compound & symmetry & theory & result \\
\hline
barium bismuth iodide (Ba$_2$BiI) & R$\bar{3}$m & PET-OMAD-S (machine-learned potential) & C$_{44}$ 13.74 GPa; Voigt-Reuss-Hill Poisson ratio ν$_{VRH}$ 0.261; longitudinal acoustic velocity (polycrystalline average) 2.450 km s⁻¹; aggregate shear-wave velocity V$_S$ 1.395 km s⁻¹; θ$_D$ from the mean sound velocity 129.7 K \\
niobium molybdenum oxide (Nb$_2$MoO$_8$) & Cmm2 & r²SCAN & crystallographic density D$_x$ 4.415 g/cm³; mean NN distance 1.839 angstrom; lattice constant a 3.776 angstrom; cell parameter along the b axis 20.59 angstrom; avg. NN distance at the Nb site (5 neighbors) 1.964 angstrom \\